First-principles data

At the PET-OMAD-S (machine-learned potential) level, Li substituting for Rh in B2 RhAl (Pm-3m) (1 in 32) shows a substitution energy of 1.63 eV. At the hybrid DFT (HSE06) level, NbBiBa$_2$O$_6$ (010) (C2/m) (9.0 Å slab) shows a mean distance to the nearest neighbour of 2.135 Å, a distance between the film's outermost nuclei of 8.437 Å and a shortest distance between two atoms of 1.838 Å. According to hybrid DFT (HSE06), Cr3Pt3Au2 (Cmmm) (remark: not the ground state) has a calculated band gap of 0.00 eV. At the SevenNet-0 (machine-learned potential) level, Mo substituting for Zn in wurtzite ZnS (P63mc) (1 in 18) shows a substitution energy of 2.30 eV. According to hybrid DFT (HSE06), Nb$_9$SeS$_8$ (R3m) (closely spaced dopants) has a density of states within about 0.4 eV of the Fermi level of 0.517 states/eV per atom. At the PET-OMat-S (machine-learned potential) level, Al$_2$NiCoIr$_2$Hf$_2$ (P-4m2) shows an energy of formation of -0.80 eV per atom. At the PBEsol+DMFT level, FeCo2Ga (Fm-3m) shows a largest lasting moment of a d shell in the paramagnet of 2.602 μB and a largest instantaneous moment of a d shell of 2.802 μB. At the DFT (PBEsol) level, a neutral Cu vacancy in Au2CuSn3 (P312) (36-atom cell, from the pure elements) shows a defect formation energy of 0.27 eV.